First-principles data

## tetragonal MoPd₅Au₂ (I4/mmm, #139)
DFT-r2SCAN results
Mo-projected spin moment magnitude from a calculation with spin-orbit coupling: 0.89 Bohr magnetons